First-principles data

vapor-phase conversion of CuI into Cu(SiH$_2$Cl)ClI via SiH$_2$Cl$_2$ oxidative addition by ωB97X-D3(BJ) (remark: a species has a lower, rearranged form; a species is a high-lying triplet, not what would really form) -> Hirshfeld charge on the Cu in the product 0.30 e